Relaxed structures from a DFT study of AlH(CH3) adsorbed on Al/Co-terminated CoAl(110) precovered with 6.6 CO per nm²

They can include metastable forms and reference structures, such as a clean host or a free molecule. Learned potentials proposed many of the starting structures, and made any amorphous part.

A slab (Al33C7Co32H4O6), relaxed in rev-vdW-DF2 with the first 32 atoms held:
82
Lattice="9.8332 0 0 -3.2777 9.2708 0 0 0 22.5" pbc="T T F"
Al 0 0 6
Co 2.458 0 6
Al 4.917 0 6
Co 7.375 0 6
Co -0.819 2.318 6
Al 1.639 2.318 6
Co 4.097 2.318 6
Al 6.555 2.318 6
Al -1.639 4.635 6
Co 0.819 4.635 6
Al 3.278 4.635 6
Co 5.736 4.635 6
Co -2.458 6.953 6
Al 0 6.953 6
Co 2.458 6.953 6
Al 4.917 6.953 6
Co 0.819 1.159 8.007
Al 3.278 1.159 8.007
Co 5.736 1.159 8.007
Al 8.194 1.159 8.007
Al 0 3.477 8.007
Co 2.458 3.477 8.007
Al 4.917 3.477 8.007
Co 7.375 3.477 8.007
Co -0.819 5.794 8.007
Al 1.639 5.794 8.007
Co 4.097 5.794 8.007
Al 6.555 5.794 8.007
Al -1.639 8.112 8.007
Co 0.819 8.112 8.007
Al 3.278 8.112 8.007
Co 5.736 8.112 8.007
Al 4.922 0.008 10.015
Co -0.8 2.309 10.001
Al 1.643 2.317 10.001
Co 4.096 2.323 10.03
Al 6.554 2.314 9.998
Co 0.81 4.634 10.03
Al 3.268 4.642 10
Co 5.72 4.647 10.004
Al 8.189 4.63 10.001
Co 7.37 6.947 10.033
Al -0.004 6.951 10.008
Co 2.453 6.961 10.031
Al 4.913 6.955 9.999
Al -3.268 9.265 9.998
Co -0.809 9.268 10.03
Co 4.103 9.27 10.023
Co 0.86 1.14 12.048
Al 3.304 1.176 12.043
Al 8.234 1.171 11.994
Co 7.344 3.44 11.955
Al -0.041 3.451 12.041
Al 4.902 3.504 12.01
Al 1.622 5.805 12.027
Co 4.083 5.813 12.048
Al 6.548 5.759 12.041
Al -1.64 8.092 12.028
Al 3.269 8.133 12.034
Co 5.752 1.175 12.074
Co 2.426 3.494 12.056
Co -0.841 5.763 12.08
Co 0.811 8.118 12.077
Co 5.73 8.111 12.053
H 5.789 0.862 13.589
C 0.976 1.054 13.788
C 2.309 3.58 13.796
C -0.947 5.602 13.81
C 4.216 5.719 13.786
C 0.816 8.144 13.822
C 5.583 8.226 13.789
Al 6.651 2.473 13.948
O 1.071 0.982 14.942
O 4.327 5.636 14.938
O 5.454 8.328 14.938
O 2.213 3.652 14.95
O -1.009 5.505 14.966
O 0.821 8.166 14.982
C 6.701 2.538 15.892
H 7.203 1.641 16.288
H 5.678 2.559 16.302
H 7.239 3.426 16.254

A slab (Al33C7Co32H4O6), relaxed in rev-vdW-DF2 with the first 32 atoms held:
82
Lattice="9.8332 0 0 -3.2777 9.2708 0 0 0 22.5" pbc="T T F"
Al 0 0 6
Co 2.458 0 6
Al 4.917 0 6
Co 7.375 0 6
Co -0.819 2.318 6
Al 1.639 2.318 6
Co 4.097 2.318 6
Al 6.555 2.318 6
Al -1.639 4.635 6
Co 0.819 4.635 6
Al 3.278 4.635 6
Co 5.736 4.635 6
Co -2.458 6.953 6
Al 0 6.953 6
Co 2.458 6.953 6
Al 4.917 6.953 6
Co 0.819 1.159 8.007
Al 3.278 1.159 8.007
Co 5.736 1.159 8.007
Al 8.194 1.159 8.007
Al 0 3.477 8.007
Co 2.458 3.477 8.007
Al 4.917 3.477 8.007
Co 7.375 3.477 8.007
Co -0.819 5.794 8.007
Al 1.639 5.794 8.007
Co 4.097 5.794 8.007
Al 6.555 5.794 8.007
Al -1.639 8.112 8.007
Co 0.819 8.112 8.007
Al 3.278 8.112 8.007
Co 5.736 8.112 8.007
Al 4.906 0.006 10
Co 7.359 0.012 10.004
Al 1.634 2.316 10.008
Co 4.091 2.325 10.031
Al 6.551 2.32 9.999
Co 9.009 2.312 10.033
Al -1.629 4.63 9.998
Co 0.83 4.633 10.031
Al 3.282 4.643 10.015
Co 5.742 4.634 10.022
Co -2.439 6.944 10.001
Al 4.915 6.95 9.998
Al 0.004 6.952 10.001
Co 2.457 6.958 10.03
Co -0.829 9.269 10.03
Al 6.55 9.266 10.001
Al 8.186 1.125 12.041
Al 3.261 1.17 12.028
Co 5.721 1.177 12.049
Al -0.002 3.458 12.028
Al 4.907 3.498 12.032
Co -0.779 5.776 12.048
Al 1.665 5.811 12.044
Al 6.596 5.808 11.992
Al -1.68 8.087 12.042
Al 3.263 8.139 12.01
Co 5.704 8.075 11.955
Co 0.797 1.127 12.08
Co 2.448 3.483 12.077
Co 7.368 3.477 12.053
Co 4.113 5.81 12.072
Co 0.787 8.13 12.056
H 4.184 5.474 13.582
C 0.689 0.964 13.81
C 5.856 1.085 13.786
C 2.452 3.507 13.822
C 7.215 3.596 13.787
C -0.669 5.692 13.788
C 0.679 8.211 13.797
Al 5.007 7.108 13.947
O 5.969 1.004 14.938
O 7.081 3.702 14.936
O -0.579 5.622 14.943
O 0.626 0.865 14.966
O 2.455 3.53 14.982
O 0.591 8.278 14.952
C 5.056 7.16 15.892
H 5.634 6.304 16.278
H 4.037 7.091 16.305
H 5.52 8.086 16.26

A slab (Al33C7Co32H4O6), relaxed in rev-vdW-DF2 with the first 32 atoms held:
82
Lattice="9.8332 0 0 -3.2777 9.2708 0 0 0 22.5" pbc="T T F"
Al 0 0 6
Co 2.458 0 6
Al 4.917 0 6
Co 7.375 0 6
Co -0.819 2.318 6
Al 1.639 2.318 6
Co 4.097 2.318 6
Al 6.555 2.318 6
Al -1.639 4.635 6
Co 0.819 4.635 6
Al 3.278 4.635 6
Co 5.736 4.635 6
Co -2.458 6.953 6
Al 0 6.953 6
Co 2.458 6.953 6
Al 4.917 6.953 6
Co 0.819 1.159 8.007
Al 3.278 1.159 8.007
Co 5.736 1.159 8.007
Al 8.194 1.159 8.007
Al 0 3.477 8.007
Co 2.458 3.477 8.007
Al 4.917 3.477 8.007
Co 7.375 3.477 8.007
Co -0.819 5.794 8.007
Al 1.639 5.794 8.007
Co 4.097 5.794 8.007
Al 6.555 5.794 8.007
Al -1.639 8.112 8.007
Co 0.819 8.112 8.007
Al 3.278 8.112 8.007
Co 5.736 8.112 8.007
Co 2.453 -0.001 10.03
Co 7.366 0.003 10.031
Al 9.824 0.008 10
Co -0.821 2.327 10.03
Al 1.641 2.314 10.001
Co 4.103 2.308 10.031
Al 6.556 2.322 10.008
Al -1.636 4.642 10.001
Co 0.834 4.62 10.001
Al 3.286 4.628 9.998
Co 5.74 4.642 10.033
Co 2.462 6.948 10.022
Al 0.003 6.956 9.998
Al 4.913 6.956 9.999
Co 7.359 6.964 10.004
Al 1.634 9.264 10.015
Al 3.271 1.129 12.044
Al 8.179 1.171 12.028
Co 2.49 3.445 12.048
Al 0.01 3.523 12.041
Al 4.934 3.484 12.028
Co -0.796 5.836 11.954
Al 1.64 5.752 11.993
Al 6.585 5.814 12.04
Al -1.669 8.117 12.01
Al 3.255 8.113 12.033
Co 5.714 8.12 12.049
Co 0.792 1.183 12.056
Co 5.727 1.166 12.077
Co 7.397 3.508 12.08
Co 4.095 5.801 12.053
Co 0.81 8.091 12.073
H 1.14 8.143 13.585
C 5.705 1.155 13.822
C 0.68 1.258 13.797
C 2.604 3.369 13.788
C 7.516 3.663 13.809
C 3.934 5.904 13.788
C 5.847 8.023 13.786
Al -0.116 6.813 13.947
O 2.698 3.309 14.943
O 3.791 5.995 14.937
O 5.962 7.943 14.938
O 5.686 1.145 14.982
O 0.587 1.319 14.952
O 7.589 3.755 14.965
C -0.153 6.741 15.891
H -0.849 5.971 16.254
H 0.853 6.512 16.28
H -0.46 7.714 16.308
